Calculated properties

We ran r²SCAN+rVV10 on tetragonal LiMgSb [P4/nmm, #129] and found that its net magnetic moment is 0.00 μB per atom.

We ran r²SCAN+rVV10 on Ba3NTe [Pm-3m] and found that its net magnetic moment is 0.00 μB per atom.

We ran r²SCAN+rVV10 on (CO2)(BF3)2 [P-1] and found that its net magnetic moment is 0.00 μB per atom.

When monoclinic BaIn4Se7 [Pc, #7] is calculated with DFT (r2SCAN), the net magnetic moment is 0.00 μB per atom.

When Th6Mn23-type Zr6Fe23 is calculated with DFT (r2SCAN) (remark: the magnetic order is undecided), the net magnetic moment is 1.74 μB per atom.

When Li2TiO3 [C2/c] is calculated with r²SCAN+U, the net magnetic moment is 0.00 μB per atom.

When orthorhombic ScCuAu [Cmcm, #63] is calculated with BEEF-vdW, the net magnetic moment is 0.00 μB per atom.

We ran r²SCAN+rVV10 on hexagonal Sm4Ni10As7 [P-6, #174] (remark: 4f moments left out) and found that its net magnetic moment is 0.00 μB per atom.

When trigonal TlAlW2O8 [P-3m1, #164] is calculated with r²SCAN+rVV10, the net magnetic moment is 0.00 μB per atom.

When Sr2MnTiO6 [Fm-3m] is calculated with r²SCAN+U, the net magnetic moment is 0.00 μB per atom.

When monoclinic TlDyI3Br [Pc, #7] is calculated with r²SCAN+rVV10 (remark: 4f moments left out), the net magnetic moment is 0.00 μB per atom.

We ran DFT (r2SCAN) on orthorhombic Ni5Al6O14 [Cmmm, #65] and found that its net magnetic moment is 0.00 μB per atom.

When monoclinic LaAgTi2O6 [Pc, #7] is calculated with r²SCANh, the net magnetic moment is 0.00 μB per atom.

We ran DFT (r2SCAN) on double perovskite La2MgTiO6 and found that its net magnetic moment is 0.00 μB per atom.

When Cu2ZnSnSe2S2 [Fmm2] is calculated with hybrid DFT (HSE06), the net magnetic moment is 0.00 μB per atom.

When Tm3YO6 [Ia-3] is calculated with hybrid DFT (HSE06) (remark: 4f moments left out), the net magnetic moment is 0.00 μB per atom.

We ran DFT (r2SCAN) on monoclinic K2Se5 [C2/m, #12] and found that its net magnetic moment is 0.00 μB per atom.

We ran DFT (PBEsol) on trigonal Hf14Zr2C9 [P3m1, #156] and found that its net magnetic moment is 0.00 μB per atom.

We ran r²SCAN+rVV10 on cubic Hg4Sn23 [I-43m, #217] and found that its net magnetic moment is 0.00 μB per atom.

We ran DFT (r2SCAN) on orthorhombic Ga2TaNb3O12 [Cmmm, #65] and found that its net magnetic moment is 0.00 μB per atom.

When D019 ZrNi3 [P63/mmc, #194] is calculated with DFT (r2SCAN), the net magnetic moment is 0.00 μB per atom.

We ran hybrid DFT (HSE06) on LiTiPtGa [F-43m] and found that its net magnetic moment is 0.00 μB per atom.

When triclinic Mg5Ga6O14 [P-1, #2] is calculated with HSEsol, the net magnetic moment is 0.00 μB per atom.

When monoclinic CaNi4O8 [P21/m, #11] is calculated with r²SCAN+U, the net magnetic moment is 0.00 μB per atom.